| crystal | case | theory | remark | preferred charge state for a Fermi level at the valence band top of amorphous ZrO2 [e] | defect charge state with the Fermi level at the conduction band edge of amorphous ZrO2 [e] |
|---|---|---|---|---|---|
| interstitial oxygen near the interface between amorphous ZrO2 and the underlying amorphous Al2O3 | defect bonded to 1 Al and 3 Zr at q = +2 and to 3 Al and 1 Zr at q = -2, located in amorphous Al2O3 1.5 Å from interface 1 | TASK | one site in one model; shallow levels aren't counted; includes a wider rearrangement of the stack; the defect moves or rebonds away from this site; its depth differs with its charge | 2 | -2 |